Simulation summary

PBEsol run on Y-substituted wurtzite AlN (8.33% cation-site substitution), (0001)-oriented film at +3% biaxial strain, single Al44Y4N48 special quasirandom structure, lowest unconstrained polarization-switching path found for 48 formula units (remark: not checked against measurements) finished: polarisation switching barrier = 59.7 meV per formula unit
r2SCAN with semicore states run on In-Ga-Zn oxide (amorphous, 2:1:2 metal atomic ratio), Ga atom (bonded to 4 O at 1.80 to 1.88 Å), no defects, quench #7 (remark: such values missed their lab check; a learned potential made the glass) finished: NQCC C_Q for Ga-71 = -17.4 MHz